First-principles data

gaseous SeO(OH)2, name: dihydroxooxoselenium / G0W0@ωB97X-D3(BJ)//ωB97X-D3(BJ) (remark: not checked against measurements) / vertical ionization energy from occupied level 10 (counted from the HOMO, degenerate levels as one) 22.6 eV / vertical ionization energy from occupied level 11 (counted from the HOMO, degenerate levels as one) 30.3 eV / vertical ionization energy from occupied level 12 (counted from the HOMO, degenerate levels as one) 32.1 eV / vertical ionization energy from occupied level 13 (counted from the HOMO, degenerate levels as one) 33.6 eV
amorphous phase of In-Ga-Zn-O with 1:4:1 cation stoichiometry, O atom (neighbours Ga at 1.83 Å (which has 4 O), Ga at 1.86 Å (3 O), In at 2.21 Å (6 O); 2.3 Å from the defect) at an O vacancy (charge 0; the missing O was bonded to 3 Ga; nearest metals Ga at 1.6 Å, Ga at 1.7 Å, Ga at 2.4 Å, Ga at 2.8 Å and Ga at 3.2 Å) / LAK with a full core hole on r2SCAN geometries (remark: such values missed their lab check; a learned potential made the glass) / ΔE_onset (O K-edge XAS, relative to the same atom without the defect) -0.18 eV / E_centroid(with defect) − E_centroid(without defect) for the same atom's O K-edge absorption -0.29 eV
Ti substituting for Al at the Σ7 (321)[-111] symmetric tilt grain boundary in CsCl-type NiAl, 3.26 solute atoms per nm² / r2SCAN / minimum Ti-Ni distance 2.45 Å / minimum Ti-Al distance 2.73 Å / Bader charge of the Ti solute 1.41 e / change in grain boundary normal expansion with respect to the clean boundary 0.03 Å
amorphous In-Ga-O with In:Ga = 1:2, In atom (bonded to 6 O at 2.05 to 2.36 Å), defect-free, melt-quenched sample 8 / LAK on r2SCAN geometries (remark: such values missed their lab check, which had only other elements; a learned potential made the glass) / nuclear quadrupole interaction constant C_Q(¹¹⁵In) -345 MHz